Computed values

According to RPA@r2SCAN, KPH2 [Imm2] has an E_f of -0.33 eV/atom.
At the rMS-RPBEl level, Li2InGaSe4 [I-42m] shows an E_f of -0.86 eV/atom.
According to WC, Nb2Ni [I4/mcm] (+1.6% biaxial strain parallel to (100)) has a N(E) within ~0.2 eV of EF of 1.208 states/eV per atom.
According to HSE06, NbRu2Al [Fm-3m] (+1.5% biaxial strain in the (001) plane) (remark: doubtful) has a calculated energy gap of 0.24 eV.